DFT results

compound, case, functional, remark, "E_t − E_v (+3/+1), In0.5Ga0.5As [eV]", "E_t − E_v (+2/+1), In0.5Ga0.5As [eV]", "E_t − E_v (-1/-2), In0.5Ga0.5As [eV]"
As vacancy near where Al2O3 meets the cation-terminated (001) face of In0.5Ga0.5As, "4.9 Å into the In0.5Ga0.5As from interface 1, the upper cation-terminated (001) face of In0.5Ga0.5As against Al2O3", TASK, one site in one model; one charge is only metastable; includes a wider rearrangement of the stack; the same calculation in HSE06 missed its lab check, -0.61, -0.85, 1.02